First-principles data

1. NbFeAl in Amm2: r2SCAN maximum on-site magnetic moment 2.43 μ_B, magnetisation μ$_{0M}$ 0.26 T, Fermi-level spin polarization magnitude 25 %, lowest energy among non-FM spin configurations, referenced to FM -37 meV per magnetic atom
2. spinel Cr$_{2}$CuS$_{4}$: r2SCAN maximum on-site magnetic moment 2.68 μ_B, magnetisation μ$_{0M}$ 0.50 T, Fermi-level spin polarization magnitude 61 %, lowest energy among non-FM spin configurations, referenced to FM 42 meV per magnetic atom [measured: saturation moment per atom = 0.71 μB (spinel)]
3. V$_{7}$RhAg$_{8}$F$_{48}$ in No. 148: r2SCAN (remark: the magnetic order is undecided) maximum on-site magnetic moment 0.72 μ_B, magnetisation μ$_{0M}$ 0.03 T, lowest energy among non-FM spin configurations, referenced to FM 1 meV per magnetic atom
4. Ga$_{7}$Fe$_{8}$NiTe$_{8}$O$_{48}$ in No. 5: HSE06 (remark: the magnetic order is undecided) maximum on-site magnetic moment 4.13 μ_B, magnetisation μ$_{0M}$ 0.14 T, lowest energy among non-FM spin configurations, referenced to FM -20 meV per magnetic atom
5. GaZn$_{2}$Ti$_{3}$ in No. 65: r2SCAN maximum on-site magnetic moment 0.82 μ_B, magnetisation μ$_{0M}$ 0.00 T, Fermi-level spin polarization magnitude 0.00 %, lowest energy among non-FM spin configurations, referenced to FM -9 meV per magnetic atom
6. AlGd$_{3}$O in No. 127: r2SCAN maximum on-site magnetic moment 7.08 μ_B, magnetisation μ$_{0M}$ 2.39 T, Fermi-level spin polarization magnitude 28 %, lowest energy among non-FM spin configurations, referenced to FM 5 meV per magnetic atom
7. Sn$_{3}$CoCd$_{4}$Ag$_{8}$Se$_{12}$S$_{4}$ in No. 8: r2SCAN+rVV10 maximum on-site magnetic moment 2.27 μ_B, magnetisation μ$_{0M}$ 0.04 T, Fermi-level spin polarization magnitude 68 %, lowest energy among non-FM spin configurations, referenced to FM 11 meV per magnetic atom
8. Ti in Fm-3m: r2SCAN (remark: the magnetic order is undecided) maximum on-site magnetic moment 0.37 μ_B, magnetisation μ$_{0M}$ 0.00 T, Fermi-level spin polarization magnitude 0.00 %, lowest energy among non-FM spin configurations, referenced to FM -1 meV per magnetic atom